DFT results

formula; symmetry; case; functional; remark; result
gallium(III) nitride (GaN); No. 186; periodically ordered alloy containing 1 Sc_Ga per 6 Ga lattice sites, wurtzite phase, neutral Ga₅ScN₆ cell with P31m symmetry, under uniaxial tensile stress in the [0001] direction; DFT-r2SCAN; "not checked against measurements; earlier instabilities weren't tested"; "ideal strength in tension (first peak of the true stress vs. strain curve) 29.8 GPa; engineering strain corresponding to the ideal tensile strength 13.9 %; ideal tensile strength change (σ_alloy − σ_host)/σ_host -13.9 %"
W; Im-3m; in tension along [100], other stresses relaxed; RPBE; the same calculation in r2SCAN missed its lab check; ideal strength in tension (first peak of the true stress vs. strain curve) 27.6 GPa
LN (LiNbO₃); No. 161; LiNbO₃-type phase, stretched in the [10-10] direction under uniaxial stress conditions; DFT-PBEsol; "the same calculation in r2SCAN missed its lab check; the functionals may not fail in the same way"; ideal strength in tension (first peak of the true stress vs. strain curve) 9.83 GPa
indium(III) antimonide (InSb); No. 216; [100] tensile deformation with full transverse and shear relaxation; DFT-r2SCAN; this method missed its lab check; "ideal strength in tension (first peak of the true stress vs. strain curve) 10.5 GPa; normalised ideal strength σid/E 0.261"